r²SCAN+rVV10 gives a (20-1)-oriented 1T''-NbTe2 surface a surface energy γ of 0.24 J/m².
r²SCAN gives a (10-11)-oriented BiNaSe2 surface [#166] a surface energy γ of 0.38 J/m².
r²SCAN gives a (011)-oriented La3Pt4Zn7 surface [#71] a surface energy γ of 0.95 J/m².
r²SCAN predicts that a (110)-oriented Pd2Te surface [#62] has a surface energy γ of 0.49 J/m².
r²SCAN+rVV10 gives a (101)-oriented Bi2La4S9 surface [#62] a surface energy γ of 0.81 J/m².
r²SCAN gives a (100)-oriented Si3Yb5 surface [#140] a surface energy γ of 1.18 J/m².
r²SCAN gives a (331)-oriented BIr6Y2 surface [#225] a surface energy γ of 2.51 J/m².
r²SCAN+rVV10 predicts that a (321)-oriented C16 NiZr2 surface [#140] (non-spin-polarized) has a surface energy γ of 2.22 J/m².
r²SCAN+rVV10 predicts that a (10-14)-oriented C2ScTa surface [#166] has a surface energy γ of 1.90 J/m².
r²SCAN gives the (10-12) surface of TiAs [P63/mmc] a surface energy γ of 1.37 J/m².
GGA-PBEsol gives a (101)-oriented C54 Si2Ti surface a surface energy γ of 2.21 J/m².
GGA-PBEsol predicts that a (0001)-oriented Hf2N3Y surface [#164] has a surface energy γ of 2.41 J/m².
r²SCAN gives a (02-21)-oriented CuRh3Sr2 surface [#166] a surface energy γ of 1.20 J/m².
r²SCAN gives a (10-1)-oriented Ba4O16PtSn11 surface [#6] (remark: may be polar) a surface energy γ of 0.42 J/m².
r²SCAN+rVV10 gives a (221)-oriented cubic perovskite BaBiO3 surface a surface energy γ of 0.73 J/m².
r²SCAN+rVV10 predicts that the (010) surface of BiIn2Te3 [Immm] has a surface energy γ of 0.35 J/m².
r²SCAN+rVV10 predicts that a (001)-oriented CuGa8Sc2 surface [#123] has a surface energy γ of 1.25 J/m².
r²SCAN gives the (21-31) surface of NbCrSi [P-62m] a surface energy γ of 2.40 J/m².
r²SCAN predicts that the (101) surface of Ag16ZnB15Se32 [I-4] has a surface energy γ of 0.31 J/m².
r²SCAN+rVV10 gives a (121)-oriented As4HgMgSn2 surface [#82] a surface energy γ of 0.67 J/m².
r²SCAN+rVV10 predicts that a (001)-oriented As3Ge2SbZn2 surface [#5] (remark: may be polar) has a surface energy γ of 0.87 J/m².
r²SCAN predicts that a (111)-oriented Ba3Bi2O16P4 surface [#15] has a surface energy γ of 0.57 J/m².
r²SCAN predicts that a (10-10)-oriented B3InO6 surface [#186] has a surface energy γ of 0.54 J/m².
GGA-PBEsol gives a (011)-oriented C3Cr7 surface [#62] (non-spin-polarized) a surface energy γ of 3.30 J/m².
r²SCAN+rVV10 predicts that a (110)-oriented Au2Sc surface [#139] has a surface energy γ of 1.46 J/m².
r²SCAN predicts that a (012)-oriented AlRh6Ti5 surface [#71] has a surface energy γ of 2.18 J/m².
r²SCAN gives a (210)-oriented Fe2NZr4 surface [#227] a surface energy γ of 2.19 J/m².
r²SCAN gives a (111)-oriented InPt7 surface [#225] a surface energy γ of 1.48 J/m².
r²SCAN gives a (11-21)-oriented CSi3Ti5 surface [#193] a surface energy γ of 2.41 J/m².
r²SCAN predicts that a (041)-oriented AlRh5Ti2 surface [#55] has a surface energy γ of 2.36 J/m².
r²SCAN gives a (10-11)-oriented Ba6N2SbSn surface [#187] a surface energy γ of 0.48 J/m².
r²SCAN predicts that the (133) surface of Sr3Bi5 [Fdd2] has a surface energy γ of 0.40 J/m².